Simulation summary

RPBE//r2SCAN+rVV10 gives the etch step (*Ge)3GeBr + HCl(g) → (*Ge)2GeBrCl + *GeH (HCl breaking the Ge-Ge back bond) on Ge(111), with one Br on each top Ge atom (1.25 nm² cell) (remark: not checked against measurements) a binding energy of the reactant on the surface before reaction (negative if bound) of 0.04 eV and an energy of reaction, separated reactants to product of 2.59 eV.
HSE06-D3(BJ)//r2SCAN+rVV10 with a ωB97M-V cluster correction predicts that the reaction O-AlEt2* + N2H4 → O-AlEt(NHNH2)* + C2H6 (co-reactant's ligand exchange; following O-H* + AlEt3 → O-AlEt2* + C2H6; the grafted Al is bonded to one O and one OH of the surface) on α-cristobalite SiO2(101) with 4.9 single silanols per nm² (1.63 nm² cell) (remark: not checked against measurements; includes a rearrangement of the surface) has a reactant Ead (negative for exothermic adsorption) of -1.16 eV.
RPBE//r2SCAN+rVV10 predicts that the reaction Si-N-H* + WF6 → Si-N-WF5* + HF (next cycle's ligand exchange; following N-H* + SiCl4 → N-SiCl3* + HCl and then N-SiCl3* + NH3 → N-SiCl2(NH2)* + HCl and then N-SiCl2(NH2)* + NH3 → N-SiCl(NH2)2* + HCl and then N-SiCl(NH2)2* + NH3 → N-Si(NH2)3* + HCl; the grafted Si is bonded to one NH of the surface) on β-Si3N4(0001) (NH2: 6.0/nm², NH: 6.0/nm²) (lateral cell size 1.50 nm²) (remark: not checked against measurements) has a reactant Ead (negative for exothermic adsorption) of 0.70 eV, a reaction energy from separated reactants to separated products of 0.82 eV, a reaction energy from isolated reactants to adsorbed products (before desorption) of 0.59 eV and an energy of desorption of the volatile reaction product of 0.22 eV.
RPBE//r2SCAN+rVV10 gives the reaction Si-H* + P(NMe2)3 → Si-P(NMe2)2* + HNMe2 (ligand exchange on a hydrogen-ended surface) on H/Si(100)-(2×1) with one H at each end of every dimer (lateral cell size 1.18 nm²) (remark: not checked against measurements) a reactant Ead (negative for exothermic adsorption) of 0.32 eV, a reaction energy from separated reactants to separated products of 0.13 eV and an E_rxn at the preferred site among those considered (non-interacting reactants to non-interacting products) of 0.02 eV.